First-principles data

AuCuSn$_{2}$ (Imm2, no. 44)
functional: LDA
density of states within about 0.2 eV of the Fermi level: 0.338 states/eV per atom

Ta$_{2}$Si (ditantalum silicide) (I4/mcm, no. 140)
functional: r²SCAN
density of states within about 0.2 eV of the Fermi level: 0.515 states/eV per atom

Ag$_{3}$Sn, (100)-oriented film, about 7 Å thick
functional: GGA-PBE
density of states within about 0.2 eV of the Fermi level: 0.324 states/eV per atom

TaNbC2 (P-6m2), (11-20) surface, 3.7 Å film
functional: PBE+SOC
density of states within about 0.2 eV of the Fermi level: 0.304 states/eV per atom

W$_{3}$Ge$_{2}$Si$_{4}$ (C2/m, no. 12), (010)-oriented surface, 9.1 Å film
functional: LDA
density of states within about 0.2 eV of the Fermi level: 0.568 states/eV per atom

hcp hafnium metal (P6$_{3}$/mmc, no. 194), (10$\bar{1}$0)-oriented surface, 13.7 Å film
functional: GGA-PBE
density of states within about 0.2 eV of the Fermi level: 1.172 states/eV per atom

HfPtS$_{2}$Te$_{2}$ (Pm, no. 6)
functional: LDA
density of states within about 0.2 eV of the Fermi level: 0.199 states/eV per atom

delta′-niobium(III) nitride, (10$\bar{1}$0)-oriented surface, 5.2 Å film
functional: optB88-vdW
density of states within about 0.2 eV of the Fermi level: 0.766 states/eV per atom